With PBE, we obtain for an ultrathin sheet of Pb2Si4As3P3 a mean nearest-neighbour (NN) spacing of 2.390 Å, a vertical height h between the lowest and highest atoms of 5.093 Å, a lattice parameter a of 3.769 Å, a unit cell dimension b of 22.63 Å and an average nearest-neighbor distance at the 4-coordinate Pb site of 2.658 Å.
With PET-OMAD-S (machine-learned potential), we obtain for Mg4AgAs3 (P-6m2) a mean atomic volume of 21.9 Å^3/atom.
Calculations on TaBiPb2O6 (P4/mmm) with r2SCAN (remark: doubtful: it includes the strain energy of another functional's geometry) yield a formation energy per atom of -1.67 eV/atom.
With PBEsol, we obtain for SnHfO4 (I41/amd) a lowest zone-center optical phonon frequency (negative if imaginary) of 54.10 cm⁻¹, an average high-frequency dielectric constant of 4.937, a mean long-wavelength refractive index of 2.222 and a birefringence Δn (n_e − n_o) of 0.243.
Calculations on tetradymite-type Sb2SeTe2 (R-3m) (+1.6% biaxial strain in the (0001) plane, other dimensions held) with vdW-DF-C09 yield a strain energy E_s of 5.132 meV/atom and a ⟨σ_∥⟩ (tension positive) of 1.566 GPa.
With PBE+D3(BJ), we obtain for AlGaP2 (P-4m2) a mean atomic volume of 20.2 Å^3/atom.
Calculations on CoLi2GeO4 (P2/m) with PBEsol yield a density ρ of 4.936 g/cm³, a mean nearest-neighbour (NN) spacing of 1.974 Å, a lattice parameter a of 5.076 Å, a unit cell dimension b of 2.858 Å, a lattice constant c of 5.189 Å and a conventional-cell β of 110.6 degrees.
Calculations on Sn2GeSiO8 (Pm) with PBE (remark: doubtful: it includes the strain energy of another functional's geometry) yield a configurational energy (P2/m ordering taken as zero) of 3.112 meV/atom.
Calculations on WSnO5 (Pm) with PBEsol yield a shortest O–X distance (X in the first shell) of 1.799 Å and a longest center-to-vertex distance in the O coordination polyhedron of 2.168 Å.
With LDA, we obtain for 2H-SiGe a mean atomic volume of 20.9 Å^3/atom.
With r2SCAN, we obtain for Zr3HfN4 (C2/m) (uniaxial [100] strain of -3%) a longest center-to-vertex distance in the Zr coordination polyhedron of 2.309 Å and an average transverse strain of 0.891 %.
With PBE, we obtain for Al2BiScO6 (R3) (uniaxial [1-100] strain of -0.8%) a strain energy E_s of 0.604 meV/atom and a uniaxial stress (+ tensile, − compressive) of -2.066 GPa.